Simulation summary

When TaFeO<sub>4</sub> in C2/m is calculated with LAK, the net magnetic moment μ is 0.8 μB/atom.
When the NiCo<sub>2</sub>Fe(1 1 0) surface in P4mm (5.2 Å film) is calculated with HSE, the net magnetic moment μ is 2.0 μB/atom.